DFT results

[rev-vdW-DF2] Al3 Ru8 Ti5 (P2/m, monoclinic): density of states within about 0.4 eV of the Fermi energy = 0.449 states/eV per atom